First-principles data

silver hexafluorophosphate (Fm-3m, no. 225), conduction-band electrons
functional: r2SCAN+SOC
Seebeck coefficient at 300 K and a carrier concentration of 1e+18 cm⁻³: -437 μV/K
Seebeck coefficient at 300 K and a carrier concentration of 1e+19 cm⁻³: -244 μV/K
Seebeck coefficient at 300 K and a carrier concentration of 1e+20 cm⁻³: -86 μV/K

C11H16N2O6Zn (P1, no. 1), p-type carriers
functional: r2SCAN+SOC
remark: The holes are so heavy that they may hop rather than move in bands, which the calculation assumes
Seebeck coefficient at 300 K and a carrier concentration of 1e+18 cm⁻³: 716 μV/K
Seebeck coefficient at 300 K and a carrier concentration of 1e+19 cm⁻³: 517 μV/K
Seebeck coefficient at 300 K and a carrier concentration of 1e+20 cm⁻³: 318 μV/K
Seebeck coefficient at 300 K and a carrier concentration of 1e+21 cm⁻³: 112 μV/K

CdC5ONH5Cl2 (C2/c), electrons
functional: r2SCAN+SOC
Seebeck coefficient at 300 K and a carrier concentration of 1e+18 cm⁻³: -696 μV/K
Seebeck coefficient at 300 K and a carrier concentration of 1e+19 cm⁻³: -498 μV/K
Seebeck coefficient at 300 K and a carrier concentration of 1e+20 cm⁻³: -300 μV/K
Seebeck coefficient at 300 K and a carrier concentration of 1e+21 cm⁻³: -106 μV/K

Ta2Ba3S8 (P2/m, no. 10), conduction-band electrons
functional: r2SCAN+SOC
remark: The undoped crystal's own electrons and holes change the coefficient by 10 μV/K or more up to 10¹⁸ per cm³ at 900 K, and the second set's often at heavier doping and lower temperature too. Those values hang on the gap, and on giving electrons and holes the same relaxation time. r2SCAN usually makes a gap too narrow. HSE06 gives these bands a gap of 1.36 eV
Seebeck coefficient at 300 K and a carrier concentration of 1e+18 cm⁻³: -409 μV/K
Seebeck coefficient at 300 K and a carrier concentration of 1e+19 cm⁻³: -219 μV/K
Seebeck coefficient at 300 K and a carrier concentration of 1e+20 cm⁻³: -77 μV/K
Seebeck coefficient at 300 K and a carrier concentration of 1e+21 cm⁻³: -13 μV/K

PdMg2O4 (Imma, no. 74), p-type carriers
functional: r2SCAN+SOC
remark: The undoped crystal's own electrons and holes change the coefficient by 10 μV/K or more up to 10¹⁹ per cm³ at 900 K, and the second set's often at heavier doping and lower temperature too. Those values hang on the gap, and on giving electrons and holes the same relaxation time. r2SCAN usually makes a gap too narrow. HSE06 gives these bands a gap of 2.47 eV
Seebeck coefficient at 300 K and a carrier concentration of 1e+18 cm⁻³: 614 μV/K
Seebeck coefficient at 300 K and a carrier concentration of 1e+19 cm⁻³: 417 μV/K
Seebeck coefficient at 300 K and a carrier concentration of 1e+20 cm⁻³: 227 μV/K
Seebeck coefficient at 300 K and a carrier concentration of 1e+21 cm⁻³: 91 μV/K

Na2Zn2O3 (P21/c), holes
functional: r2SCAN+SOC
Seebeck coefficient at 300 K and a carrier concentration of 1e+18 cm⁻³: 521 μV/K
Seebeck coefficient at 300 K and a carrier concentration of 1e+19 cm⁻³: 326 μV/K
Seebeck coefficient at 300 K and a carrier concentration of 1e+20 cm⁻³: 156 μV/K
Seebeck coefficient at 300 K and a carrier concentration of 1e+21 cm⁻³: 76 μV/K

YLiS2 (R-3m, no. 166), p-type carriers
functional: HSE06+SOC
Seebeck coefficient at 300 K and a carrier concentration of 1e+18 cm⁻³: 567 μV/K
Seebeck coefficient at 300 K and a carrier concentration of 1e+19 cm⁻³: 368 μV/K
Seebeck coefficient at 300 K and a carrier concentration of 1e+20 cm⁻³: 172 μV/K
Seebeck coefficient at 300 K and a carrier concentration of 1e+21 cm⁻³: 51 μV/K

V4Bi3YO16 (C222, no. 21), p-type carriers
functional: r2SCAN+SOC
Seebeck coefficient at 300 K and a carrier concentration of 1e+18 cm⁻³: 642 μV/K
Seebeck coefficient at 300 K and a carrier concentration of 1e+19 cm⁻³: 444 μV/K
Seebeck coefficient at 300 K and a carrier concentration of 1e+20 cm⁻³: 250 μV/K
Seebeck coefficient at 300 K and a carrier concentration of 1e+21 cm⁻³: 75 μV/K

AuYSrSe3 (P21/m, no. 11), conduction-band electrons
functional: HSE06+SOC
Seebeck coefficient at 300 K and a carrier concentration of 1e+18 cm⁻³: -434 μV/K
Seebeck coefficient at 300 K and a carrier concentration of 1e+19 cm⁻³: -247 μV/K
Seebeck coefficient at 300 K and a carrier concentration of 1e+20 cm⁻³: -86 μV/K

strontium orthogermanate (P21/c, no. 14), conduction-band electrons
functional: HSE06+SOC
Seebeck coefficient at 300 K and a carrier concentration of 1e+18 cm⁻³: -374 μV/K
Seebeck coefficient at 300 K and a carrier concentration of 1e+19 cm⁻³: -186 μV/K
Seebeck coefficient at 300 K and a carrier concentration of 1e+20 cm⁻³: -55 μV/K

Bi2Se3O10 (C2/c, no. 15), conduction-band electrons
functional: r2SCAN+SOC
Seebeck coefficient at 300 K and a carrier concentration of 1e+18 cm⁻³: -648 μV/K
Seebeck coefficient at 300 K and a carrier concentration of 1e+19 cm⁻³: -450 μV/K
Seebeck coefficient at 300 K and a carrier concentration of 1e+20 cm⁻³: -255 μV/K
Seebeck coefficient at 300 K and a carrier concentration of 1e+21 cm⁻³: -75 μV/K

CuAlGeS4 (I-4), holes
functional: HSE06+SOC
Seebeck coefficient at 300 K and a carrier concentration of 1e+18 cm⁻³: 673 μV/K
Seebeck coefficient at 300 K and a carrier concentration of 1e+19 cm⁻³: 476 μV/K
Seebeck coefficient at 300 K and a carrier concentration of 1e+20 cm⁻³: 289 μV/K
Seebeck coefficient at 300 K and a carrier concentration of 1e+21 cm⁻³: 139 μV/K

RuBi4I2 (I4/m), holes
functional: HSE06+SOC
Seebeck coefficient at 300 K and a carrier concentration of 1e+18 cm⁻³: 695 μV/K
Seebeck coefficient at 300 K and a carrier concentration of 1e+19 cm⁻³: 496 μV/K
Seebeck coefficient at 300 K and a carrier concentration of 1e+20 cm⁻³: 298 μV/K
Seebeck coefficient at 300 K and a carrier concentration of 1e+21 cm⁻³: 93 μV/K

thallium(I) orthovanadate (Imm2, no. 44), p-type carriers
functional: r2SCAN+SOC
Seebeck coefficient at 300 K and a carrier concentration of 1e+18 cm⁻³: 560 μV/K
Seebeck coefficient at 300 K and a carrier concentration of 1e+19 cm⁻³: 364 μV/K
Seebeck coefficient at 300 K and a carrier concentration of 1e+20 cm⁻³: 178 μV/K
Seebeck coefficient at 300 K and a carrier concentration of 1e+21 cm⁻³: 65 μV/K

rock salt cesium hydride (Fm-3m, no. 225), p-type carriers
functional: HSE06+SOC
Seebeck coefficient at 300 K and a carrier concentration of 1e+18 cm⁻³: 568 μV/K
Seebeck coefficient at 300 K and a carrier concentration of 1e+19 cm⁻³: 371 μV/K
Seebeck coefficient at 300 K and a carrier concentration of 1e+20 cm⁻³: 184 μV/K
Seebeck coefficient at 300 K and a carrier concentration of 1e+21 cm⁻³: 57 μV/K

strontium orthosilicate (Fddd, no. 70), conduction-band electrons
functional: r2SCAN+SOC
Seebeck coefficient at 300 K and a carrier concentration of 1e+18 cm⁻³: -388 μV/K
Seebeck coefficient at 300 K and a carrier concentration of 1e+19 cm⁻³: -198 μV/K
Seebeck coefficient at 300 K and a carrier concentration of 1e+20 cm⁻³: -61 μV/K